Computed values

| crystal | system | functional | remark | ¹⁷O C_Q [MHz] | asymmetry ηQ of the quadrupole coupling tensor |
|---|---|---|---|---|---|
| amorphous InGaZnO4 | O atom (of a hydroxyl; neighbours Ga at 1.88 Å (which has 4 O), Zn at 2.28 Å (5 O), In at 2.31 Å (3 O); H at 1.021 Å; 1.02 Å from the defect) at interstitial H (charge -1; as a hydroxyl; nearest metals Ga at 2.3 Å, Ga at 2.5 Å, Zn at 2.8 Å, In at 2.9 Å and In at 3.0 Å) | LAK on r²SCAN geometries | such values missed their lab check; a learned potential made the glass; it may ionize in a larger cell; metals trap two of the electrons, and in HSE06 such forms are almost never as stable as charge +1; includes a lasting rearrangement of the glass | -4.08 | 0.52 |